Computed values

CH3I adsorbed on η2-CuAl(001) terminated by Al and Cu (axes b < c < a); optB88-vdW//rev-vdW-DF2 (remark: the same calculation in rev-vdW-DF2 missed its lab check); adsorption energy (negative if bound): -0.65 eV; formation energy (against CH4(g), HI(g) and H2(g)): -0.02 eV
CO2 on the bare (10-10) surface of wurtzite ZnO, associative (non-dissociative) adsorption at 0.75 nm⁻²; ωB97M-V//r2SCAN+rVV10; adsorption energy (negative if bound): -1.38 eV
Al(CH3CH(CH2)CH3)3 adsorbed on Al/Cu-terminated θ-CuAl2(101); rev-vdW-DF2 (remark: this method missed its lab check; some starts fell apart, so it may be short-lived); adsorption energy (negative if bound): -1.13 eV; formation energy (against Al(s), CH4(g) and H2(g)): 6.67 eV
Ir(hfac)(CO)2 adsorbed on Ir(211) precovered with 7.7 CO per nm², 1.82 nm² cell, hfac: hexafluoroacetylacetonate; r2SCAN+rVV10//rev-vdW-DF2 (remark: the same calculation in rev-vdW-DF2 missed its lab check on clean surfaces; it may split as it lands); adsorption energy (negative if bound): -2.22 eV
SiH4 adsorbed on Ni-terminated δ-Ni2Si(100) (axes b < a < c) precovered with 2.9 CH2CHCH2 per nm², 1.05 nm² cell; RPBE//rev-vdW-DF2 (remark: the same calculation in rev-vdW-DF2 missed its lab check on clean surfaces; the layer rearranges into a higher form than its reference, and a lower one may exist); adsorption energy (negative if bound): -0.45 eV; change in adsorption energy from the clean surface (positive if weaker): 0.65 eV
atomic I adsorbed on Ru/Si-terminated CsCl-type RuSi(110) precovered with 3.1 PF3 per nm², supercell area of 0.97 nm²; r2SCAN+rVV10//rev-vdW-DF2 (remark: the same calculation in rev-vdW-DF2 missed its lab check on clean surfaces); adsorption energy (negative if bound): -2.67 eV; change in adsorption energy from the clean surface (positive if weaker): 0.11 eV
RhCl3* on CO-precovered Rh(111), 9.9 CO nm⁻², supercell area of 1.01 nm²; r2SCAN+rVV10//rev-vdW-DF2 (remark: the same calculation in rev-vdW-DF2 missed its lab check on clean surfaces; the slab's lower magnetic state isn't used); adsorption energy (negative if bound): -2.46 eV
MgCp2 adsorbed on Si0.5Ge0.5(100), with OH on each dimer's Si and H on its Ge, on alternate sides of the row, coverage 0.82 per nm², intact; rev-vdW-DF2//r2SCAN+rVV10 (remark: not checked against measurements; one random arrangement of the alloy); adsorption energy (negative if bound): -0.74 eV
BF3 on the unpassivated (111) face of bixbyite-phase In2O3, associative (non-dissociative) adsorption at 0.56 nm⁻²; HSE06-D3//r2SCAN+rVV10 (remark: not checked against measurements); adsorption energy (negative if bound): -2.03 eV
SiH3CH3 adsorbed on Si-terminated MnP-type RhSi(011) (axes b < a < c) precovered with 4.4 PF3 per nm², supercell area of 1.58 nm²; r2SCAN+rVV10//rev-vdW-DF2 (remark: the same calculation in rev-vdW-DF2 missed its lab check on clean surfaces); adsorption energy (negative if bound): -0.32 eV
Ti(NMe2)4 adsorbed on hydroxylated rutile SnO2(110), with 4.7 terminal OH and 4.7 bridging OH per nm², associative (non-dissociative) adsorption at 0.78 nm⁻²; RPBE-D3//r2SCAN+rVV10 (remark: not checked against measurements; the gap nearly closes, so it's sensitive to the cell and method; depends on the slab's thickness; at best metastable, as a reacted form is lower in r2SCAN+rVV10); adsorption energy (negative if bound): -0.91 eV
AlMe2(OiPr) adsorbed on GaN(0001), with OH on three in four of the top Ga atoms and H2O on the rest, associative (non-dissociative) adsorption at 0.95 nm⁻²; r2SCAN+rVV10 (remark: not checked against measurements; the slab has an unscreened polarization field; counts from the monomer, though the vapour can be largely dimers; the surface is metastable, as it has a lower form; at best metastable, as a reacted form is lower in r2SCAN+rVV10); adsorption energy (negative if bound): -2.18 eV
I adatom on Si-terminated PtSi(011) (axes b < a < c) at an Si precoverage of 15.8 nm⁻², supercell area of 1.58 nm²; optB88-vdW//rev-vdW-DF2 (remark: the same calculation in rev-vdW-DF2 missed its lab check on clean surfaces; the surface itself rearranges; the layer rearranges into a lower form than its reference; the search may have missed a lower arrangement of the layer); adsorption energy (negative if bound): -2.86 eV; change in adsorption energy from the clean surface (positive if weaker): -0.14 eV
W(CO)6 adsorbed on bare AlN(10-10), coverage 1.08 per nm², intact; HSE06-D3//r2SCAN+rVV10 (remark: not checked against measurements; at best metastable, as a reacted form is lower in r2SCAN+rVV10; a bond of the surface opens); adsorption energy (negative if bound): -4.12 eV
AlCl adsorbed on the Al(CH3)-precovered (5.9 nm⁻²), Al/Rh-terminated RhAl(110) surface, supercell area of 1.01 nm²; optB88-vdW//rev-vdW-DF2 (remark: the same calculation in rev-vdW-DF2 missed its lab check on clean surfaces); adsorption energy (negative if bound): -2.16 eV; change in adsorption energy from the clean surface (positive if weaker): 0.81 eV
CH3CH2I(ads) on F-precovered Mo(110) with an F areal density of 10.7 × 10^14 cm⁻², supercell area of 1.12 nm²; optB88-vdW//rev-vdW-DF2 (remark: the same calculation in rev-vdW-DF2 missed its lab check on clean surfaces; the layer has a lower arrangement that the search missed); adsorption energy (negative if bound): -1.07 eV; change in adsorption energy from the clean surface (positive if weaker): 0.34 eV
Ru(MeCp)2 adsorbed on Ru(0001) precovered with 1.3 (MeCp) per nm², supercell area of 1.59 nm²; RPBE//rev-vdW-DF2 (remark: the same calculation in rev-vdW-DF2 missed its lab check on clean surfaces); adsorption energy (negative if bound): 0.95 eV; change in adsorption energy from the clean surface (positive if weaker): 0.46 eV
GaEt3 adsorbed on chlorinated rutile TiO2(110), with 2.6 terminal Cl and 2.6 bridging Cl per nm², associative (non-dissociative) adsorption at 0.87 nm⁻²; r2SCAN+rVV10 (remark: not checked against measurements; depends on the slab's thickness; at best metastable, as a reacted form is lower in r2SCAN+rVV10); adsorption energy (negative if bound): -1.28 eV
O3 adsorbed on α-quartz SiO2(10-10) with 7.6 vicinal silanols per nm², coverage 0.76 per nm², intact; HSE06-D3//r2SCAN+rVV10 (remark: the same calculation in r2SCAN+rVV10 missed its lab check); adsorption energy (negative if bound): -0.16 eV
azabenzene on bare GaP(110), associative (non-dissociative) adsorption at 0.80 nm⁻²; ωB97M-V//r2SCAN+rVV10 (remark: the same calculation in r2SCAN+rVV10 missed its lab check); adsorption energy (negative if bound): -1.46 eV
pyridine adsorbed on bare WC(0001), ending in W, associative (non-dissociative) adsorption at 1.14 nm⁻²; r2SCAN+rVV10 (remark: this method missed its lab check); adsorption energy (negative if bound): -3.03 eV
Ni(Me-amd)2 adsorbed on Al-terminated NiAl(100), Me-amd: N,N'-dimethylacetamidinate; optB88-vdW//rev-vdW-DF2 (remark: the same calculation in rev-vdW-DF2 missed its lab check; some starts fell apart, so it may be short-lived); adsorption energy (negative if bound): -6.45 eV; formation energy (against Ni(s), CH4(g), NH3(g) and H2(g)): 3.76 eV
atomic Cl adsorbed on Al-terminated Al3Ti(110) precovered with 5.7 Al(CH3) per nm², 1.4 nm² cell; optB88-vdW//rev-vdW-DF2 (remark: the same calculation in rev-vdW-DF2 missed its lab check on clean surfaces; an adsorbed state may be short-lived; the layer has a lower arrangement that the search missed; the search may have missed a lower arrangement of the layer); adsorption energy (negative if bound): -3.82 eV; change in adsorption energy from the clean surface (positive if weaker): -0.12 eV
HBr/c(2×2)-Cl/Cu(100), θ(Cl) = 0.5 ML in fourfold hollow sites, associative (non-dissociative) adsorption at 0.99 nm⁻²; rev-vdW-DF2 (remark: not checked against measurements); adsorption energy (negative if bound): -0.16 eV
SiHCl3 adsorbed on Si-terminated CoSi2(111) precovered with 16.1 Si per nm², 1.12 nm² cell; optB88-vdW//rev-vdW-DF2 (remark: the same calculation in rev-vdW-DF2 missed its lab check on clean surfaces); adsorption energy (negative if bound): -0.46 eV; change in adsorption energy from the clean surface (positive if weaker): 0.03 eV
Mo/Si-terminated tetragonal MoSi2(110) with adsorbed cyclo[CH(SiCl3)CHCHCHCH]; optB88-vdW//rev-vdW-DF2 (remark: the same calculation in rev-vdW-DF2 missed its lab check; some starts fell apart, so it may be short-lived); adsorption energy (negative if bound): -1.77 eV; formation energy (against HCl(g), SiH4(g), CH4(g) and H2(g)): 1.55 eV
RuH2(PF3)4 adsorbed on Al/Ru-terminated RuAl(110); rev-vdW-DF2 (remark: this method missed its lab check; a pose with a barely broken bond is lower; some starts fell apart, so it may be short-lived); adsorption energy (negative if bound): -1.18 eV; formation energy (against Ru(s), HF(g), PH3(g) and H2(g)): -8.91 eV
Cl-covered (6.9 atoms/nm²), Ni/Si-terminated NiSi(111) surface with one I adatom added, supercell area of 1.16 nm²; r2SCAN+rVV10//rev-vdW-DF2 (remark: the same calculation in rev-vdW-DF2 missed its lab check on clean surfaces); adsorption energy (negative if bound): -2.22 eV; change in adsorption energy from the clean surface (positive if weaker): 0.69 eV
ZrCp(NMe2)3 adsorbed on hydroxylated monoclinic ZrO2(-111), with 4.5 bridging OH per nm², coverage 0.75 per nm², intact; ωB97M-V//r2SCAN+rVV10 (remark: not checked against measurements; partly dissociated, with a bond stretched by over 18%; a bond of the surface opens); adsorption energy (negative if bound): -2.02 eV
GaEt3 + clean Pd(111) adsorption system, associative (non-dissociative) adsorption at 0.95 nm⁻²; rev-vdW-DF2 (remark: the same calculation in r2SCAN+rVV10 missed its lab check; at best metastable, as a reacted form is lower in r2SCAN+rVV10); adsorption energy (negative if bound): -1.27 eV
Sc(Me-amd)Cp2 adsorbed on Al/Sc-terminated Al3Sc(111) precovered with 2.0 Me-amd per nm², 2.03 nm² cell, Me-amd: N,N'-dimethylacetamidinate; r2SCAN+rVV10//rev-vdW-DF2 (remark: the same calculation in rev-vdW-DF2 missed its lab check on clean surfaces); adsorption energy (negative if bound): -0.91 eV
MoCl5 adsorbed on fluorinated monoclinic HfO2(001), with 7.6 bridging F per nm², coverage 0.95 per nm², intact; RPBE-D3//r2SCAN+rVV10 (remark: not checked against measurements; one of several forms of this termination; the surface is metastable, as it has a lower form); adsorption energy (negative if bound): -0.92 eV